First-principles data

Al<sub>2</sub>Ru<sub>3</sub>W [P4/mmm] / PBEsol / density of states within about 0.2 eV of the Fermi level: 0.573 states/eV per atom / shear modulus (Hill average): 110.5 GPa / Young's modulus (Hill average): 288.4 GPa / elastic constant C11: 342.8 GPa / elastic constant C12: 173.1 GPa / elastic constant C13: 204.3 GPa
Bi<sub>3</sub>Hf<sub>2</sub>Cu [P-4m2], neutral native Bi interstitial, pure-element reservoirs, 24-atom supercell / HSE06 (remark: doubtful: it includes the strain energy of another functional's geometry) / defect formation energy: 0.8 eV
Ag<sub>3</sub>CrS<sub>4</sub> [I-42m], Sb-on-S substitution, 1 of 16 replaced / r2SCAN (remark: doubtful: it includes the strain energy of another functional's geometry) / substitution energy: 1.4 eV
La2Sc2Sb2P [I4/mmm], (100) surface, 4.8 Å film / PET-OMat-S (machine-learned potential) / surface energy: 0.6 J/m2
CrMn<sub>2</sub>GeN [I4/mcm] / PBEsol (remark: doubtful) / elastic constant C13: 118.2 GPa / elastic constant C33: 394.3 GPa / elastic constant C44: 105.1 GPa / largest spin moment on one atom: 1.291 μB / Poisson's ratio (Hill average): 0.277 / longitudinal speed of sound in a polycrystal: 7.042 km/s
germanium(IV) oxide (GeO<sub>2</sub>) [C2/m], (001) surface plane, 15.1-Å-thick slab / HSE06 / mean distance to the nearest neighbour: 1.860 Å / distance between the film's outermost nuclei: 15.36 Å / shortest distance between two atoms: 1.798 Å
SnHf<sub>4</sub>S<sub>10</sub> [C2/m] / PET-OMAD-S+D3(BJ) (machine-learned potential) (remark: without LO-TO splitting) / top optical phonon: 338 cm-1
CuY<sub>2</sub>La(110) surface [P4/mmm], 7.4-Å-thick slab / PBEsol / surface energy: 1.0 J/m2
InPdPt [C2/m], neutral vacant Pt site (next to 4 In, 6 Pd and 2 Pt), pure-element reservoirs, 36-atom supercell / mBEEF (remark: doubtful: it includes the strain energy of another functional's geometry) / defect formation energy: 0.7 eV
Zn<sub>3</sub>Zr<sub>2</sub>(001) surface [Cmcm], 8.4-Å-thick slab / vdW-DF3-opt2 / work function: 4.3 eV
Al<sub>2</sub>FeSc(110) surface [P4/mmm], 4.1-Å-thick slab / PBEsol+DMFT / theoretical band gap: 0.0 eV
dicopper tin trisulfide (Cu<sub>2</sub>SnS<sub>3</sub>), (010) surface slab, ca. 11 Å thick, in the ordered crystal's own setting, outermost S sites occupied by Se / HSE06 / theoretical band gap: 0.8 eV
SnAg<sub>2</sub>AsSe<sub>4</sub> [P1], neutral vacant As site, supercell of 32 atoms / r2SCAN / mean outward shift of the defect site's first shell of neighbours: 0.377 Å / largest shift of a host atom: 0.608 Å
NbZr<sub>2</sub>Hf<sub>2</sub>S<sub>10</sub> [P-3m1], neutral vacant Hf site, pure-element reservoirs, 45-atom supercell / LDA (remark: doubtful: it includes the strain energy of another functional's geometry) / defect formation energy: 7.5 eV
InAu<sub>2</sub>Y(10-10) surface [P6<sub>3</sub>/mmc], 12.2-Å-thick slab / HSE06 / theoretical band gap: 0.0 eV
NaKPH [P3m1] / MACE-MPA-0 (machine-learned potential) / volume: 23 Å³/atom